[DFT (r2SCAN)] Cd2Ge2N3I3 (R3): energy of formation = 0.15 eV per atom
[PBE+U] K2LiFe3F12 (C2/m): lattice constant a = 12.53 Å, lattice constant b = 7.456 Å, lattice constant c = 7.297 Å, β of the conventional cell = 123.7 °
[TPSS] fcc copper (remark: doubtful: it includes the strain energy of another functional's geometry): energy relative to the P63/mmc structure = -3.34 meV/atom
[DFT (PBEsol)] NbV3O8 (Cm), ferromagnetic (010) planes stacked antiferromagnetically: net moment = 0.00 μB per atom
[HSE03] ordered Y2Al0.5Ga0.5N3 (Cm): computed band gap = 2.61 eV
[DFT (LDA)] K2TaNbSe6 (P4/mmm): energy of formation = -0.78 eV per atom
[DFT (r2SCAN)] CsRb2CrO3 (P213): largest spin moment on one atom = 2.690 μB
[DFT (PBEsol)] CaMg (Pm-3m): density of states within about 0.4 eV of the Fermi level = 0.839 states/eV per atom
[DFT (PBE)] Sn2GeSi3N8 (C2): mean electron mass = 0.27 electron masses
[DFT (PBE)] ordered In0.4Ga0.6Sb (R3m), (0001)-plane biaxial strain: +2%: volume = 33.6 Å³ per atom
[DFT (PBE)] MoNbCN (Pm): volume = 10.8 Å³ per atom
[DFT (LDA)] ordered Hf0.5Ti0.5S2 (P-3m1): lowest optical phonon at the zone centre (negative if imaginary) = 37.16 cm⁻¹
[revPBE] LaYTi2O6 (Fm-3m): volume = 12.3 Å³ per atom
[DFT (PBEsol)] EuZrC4 (C2/m): mean distance from the Eu site to its 10 nearest neighbours = 2.662 Å
[PBE+D3(BJ)] stannite Cu2HgSnSe4 (I-42m), +1.5% [100]/[001] shear strain: computed band gap = 0.00 eV [experiment: unstrained Cu2HgSnSe4 (tetragonal, I-42m): band gap = 0.17 eV]
[rev-vdW-DF2] As (arsenic), sheet: ionization potential = 5.47 eV
[optB88-vdW] RuCo2Ni (P4/mmm): density of states within about 0.2 eV of the Fermi level = 1.463 states/eV per atom, mean Fermi velocity = 2.765 10⁵ m/s, spin polarisation near the Fermi level = 3.34 %, largest spin moment on one atom = 1.268 μB
[DFT (PBEsol)] ordered Sn0.5Ge0.5 (P3m1), (0001)-plane biaxial strain: -1.2%: density of states within about 0.2 eV of the Fermi level = 0.133 states/eV per atom, energy relative to the unstrained cell = 3.102 meV/atom, mean in-plane stress, positive in tension = -1.247 GPa
[DFT (LDA)] ScIn2P2As (P-6m2), under an applied pressure of 4.5 GPa: density of states within about 0.2 eV of the Fermi level = 0.262 states/eV per atom
[vdW-DF-cx] V6GaSi (Pm-3), (001)-plane biaxial strain: +3%: net moment = 0.00 μB per atom
[HSE06@PBE] Ge2SiN4 (Cc): computed smallest direct gap = 4.301 eV
[RPBE] CoBC (P-6m2): density of states within about 0.2 eV of the Fermi level = 1.026 states/eV per atom, mean Fermi velocity = 1.872 10⁵ m/s, spin polarisation near the Fermi level = -88.04 %, largest spin moment on one atom = 1.635 μB
[PET-OMat-S (machine-learned potential)] Pt5B4 (P63/mmc): bulk modulus = 234 GPa
[PET-OMAD-S+D3(BJ) (machine-learned potential)] BaB6 (Pm-3m), -1.2% biaxial strain in the (110) plane: lowest optical phonon at the zone centre (negative if imaginary) = 237.1 cm⁻¹